DFT results

According to r²SCAN, Zr$_{5}$Pt$_{3}$ [P$\bar{4}$m2] has a density of states N(E) averaged over approximately E$_{F}$ ± 0.2 eV of 0.651 states/eV per atom. At the GGA-PBEsol level, TiTaCo$_{3}$Ir [R3m] shows a density of states N(E) averaged over approximately E$_{F}$ ± 0.2 eV of 1.464 states/eV per atom, a spin polarization near the Fermi level of -2.03 % and a maximum spin magnetic moment on a single atom of 0.351 μ_B.